strained cells' stresses (r²SCAN+rVV10) gives Cd2SeS [P3m1, No. 156] a longitudinal modulus used as AMSET input of 78 GPa.
phonons at Γ and the response to a field (r²SCAN+rVV10) predicts that cadmium selenide [P3221, No. 154] has a low-frequency dielectric constant used as input to AMSET of 39.3 and an effective POP energy of 12 meV.
r²SCAN+U gives V3CaO6 [P42/nmc, No. 137] a total magnetic moment per atom of 0.50 μ_B/atom.
r²SCAN gives barium bromate [Fdd2, No. 43] a calculated minimum direct band gap of 5.05 eV.
r²SCAN gives the (100) face of BiHg3Ca4 [I4/mmm, No. 139] a surface energy γ of 0.65 J m-2.
r²SCAN gives CuSm3GeS7 [P63, No. 173] a density of 5.27 g/cc and an E_hull (compound itself excluded from the hull) of -44 meV per atom. As measured, it has a density of 5.3768 g/cm³ (hexagonal, calculated from X-ray cell).
r²SCANh predicts that Bi2TeO6 [P21/c, No. 14] has an electronic part of the relative permittivity (εel) of 5.14, a lowest zone-center optical phonon frequency of 27 cm⁻¹ and a max. Gamma-point phonon frequency (incl. LO/TO splitting) of 818 cm⁻¹.
r²SCAN+rVV10 predicts that the (110) face of AlHg2CuTe4 [Pmn21, No. 31] has a surface energy γ of 0.27 J m-2.
r²SCAN gives Al3YGe3 [Cmc21, No. 36] a total magnetic moment per atom of 0.00 μ_B/atom.
r²SCAN predicts that MoYB3 [P21/m, No. 11] has a modulus of rigidity (G) of 162 GPa and an elastic modulus (E) of 385 GPa.
G0W0 from r²SCAN gives Ca4S3 [I-43d, No. 220] (start: r²SCAN) a G0W0 quasiparticle weight at the Fermi level (r2SCAN starting point) of 0.631, a G0W0/r2SCAN relative band narrowing at EF of 1 % and a r2SCAN+G0W0 occupied QP bandwidth of 0.68 eV.
r²SCAN+rVV10 gives CaAl2S4 [R-3m] a mean atomic volume of 22.2 Å³/atom.
r²SCAN+rVV10 gives the (021) surface of La2UTc2 [C2/c] a surface energy γ of 1.21 J m-2.
r²SCAN predicts that Sc2SiSe [Cmcm] has a compression modulus of 93 GPa.
r²SCAN+U gives Mg2VO3 [P-3m1] a mean atomic volume of 9.5 Å³/atom.
Boltzmann equation in r²SCAN predicts that PtIn6Ge2O9 [Fm-3m] has a proportion of κL due to wave-like phonon tunnelling at room temperature (Boltzmann equation, r2SCAN) of 20.02 %, a κL,max/κL,min at room temperature (r2SCAN, BTE) of 1.00, a worst-direction phonon thermal conductivity kph at room temperature (Boltzmann transport, r2SCAN) of 2.08 W m⁻¹ K⁻¹, a ⟨Γ/ω⟩ (phonon BTE, r2SCAN, 300 K) of 4.86 % and an average lattice thermal conductivity at room temperature (r2SCAN) of 2.08 W m⁻¹ K⁻¹.
PBEsol, with HSE06's band energies predicts that molybdenum ditelluride [R3m, No. 160] (remark: not converged) has a mobility of holes in the c direction for tetragonal, trigonal or hexagonal symmetry of 19 cm2/V·s.
r²SCAN+D4 gives As8Se3 [R-3m] a compression modulus of 38 GPa.
r²SCAN+DMFT at 600 K, paramagnetic, with an assumed rate for phonons gives Ti4CrN5 [I4/mmm, No. 139] (remark: with mostly assumed scattering) a ρ(T = 600 K) calculated within DMFT of 41 μΩ-cm and a thermoelectric power calculated within DMFT at 600 K of -1.4 uV/K.
r²SCAN predicts that VTi2C3 [Immm, No. 71] has a modulus of rigidity (G) of 210 GPa and an elastic modulus (E) of 505 GPa.
HSE gives Sr3Ge2P4 [P21/c] a calculated bandgap energy of 1.50 eV.
r²SCAN gives Sr2Au6Ge3 [R-3c] a density of 11.24 g/cc, an E_hull (compound itself excluded from the hull) of 71 meV per atom, a cohesive energy of 3.67 eV atom⁻¹ and a Fermi-level density of states of 0.34 per eV per atom.
Boltzmann equation in r²SCAN+U gives ZrMnPr2O6 [P21/c, No. 14] (remark: without scattering by spins) a lattice thermal conductivity anisotropy κ_max/κ_min at room temperature (r2SCAN+U) of 1.23, a r2SCAN+U phonon thermal conductivity at room temperature in the direction of poorest heat conduction of 2.84 W m⁻¹ K⁻¹ and an orientation-averaged phonon thermal conductivity at room temperature from r²SCAN+U Boltzmann transport calculations of 3.07 W m⁻¹ K⁻¹.
r²SCAN+D4 predicts that AsTeS2 [P1] has a total magnetic moment per atom of 0.00 μ_B/atom.